Calculated properties

At the r2SCAN+U level, the neutral point defect V_O in Fe4 O5 (space group Cmcm) (at (0, 0.08, 0.15), Wyckoff 8f, μ_O at the O-rich limit) shows a formation energy of 3.46 eV.
According to r2SCAN, the neutral point defect V_O in Gd1 O4 Sr2 (space group Pbam) (Wyckoff position 4g (0.23, 0.05, 0), O-rich limit) has a formation energy of 0.92 eV.
According to r2SCAN, the neutral point defect V_Mg in H5 Mg1 Rb3 (space group I4/mcm) (Mg-rich regime) has a formation energy of 1.90 eV.
According to r2SCAN, a neutral Bi vacancy in Ga8BiAs7 (space group F-43m) (Bi-rich) has a formation energy of 2.01 eV.
At the r2SCAN level, the neutral point defect V_Ru in C4 Ru1 Sc3 (space group Immm) (Ru-rich regime) shows a formation energy of 1.85 eV.
At the r2SCAN level, the neutral point defect V_Si in monoclinic Sr2SiO4 (Si-rich regime) shows a formation energy of 12.38 eV.
According to r2SCAN, the neutral point defect V_Ba in Ba1 O3 Zr1 (space group I4/mcm) (Ba-rich regime) has a formation energy of 9.39 eV.
According to r2SCAN, a neutral N vacancy in Y5ScN6 (space group C2/m) (site 8j at 0.24 0.34 0.75, N-rich) has a formation energy of 2.83 eV.
At the r2SCAN level, the neutral point defect Vac_C in C5 V6 (space group P3112) (site 3a at 0.44 0.56 1/3, C-rich) shows a formation energy of 1.45 eV.
According to r2SCAN+U, the neutral point defect V_Mn in β-MnO2 (space group P42/mnm) (Mn-rich regime) has a formation energy of 10.53 eV.
According to r2SCAN, the neutral point defect V_Cu in Cu4 Mg1 Sn1 (space group F-43m) (Cu-rich regime) has a formation energy of 1.17 eV.
At the r2SCAN level, the neutral point defect V_Y in F1 O1 Y1 (space group P21/c) (Y-rich regime) shows a formation energy of 14.50 eV.